| Compound | System | Theory | 2nd to 4th shortest Zn–In interatomic distance [Å] | Radial force constant k_r between Zn and each of the 2nd to 4th closest neighbouring In atoms [eV/Å²] |
|---|---|---|---|---|
| c-indium oxide | Zn at an interstitial site (Znᵢ), charge state +2 | r2SCAN | 2.66 | 5.5 |